CoNiCu2 in P4mm; EAM (force field); bulk modulus B 137 GPa
Co2Pt5NiSi8 in Cm, -1% uniaxial strain along [100]; PBEsol; V/N 13.5 A^3/atom